## beta-trisilicon tetranitride, H_i-Ti_Si, q = -1, point group Cs
r2SCAN results
length of the defect's H-Ti bond: 1.733 angstrom
net integrated spin magnetization: 0 μB

## aluminium nitride, H_i-Ti_Al, q = 0, point group Cs
r2SCAN results
length of the defect's H-Ti bond: 1.719 angstrom
net integrated spin magnetization: 0 μB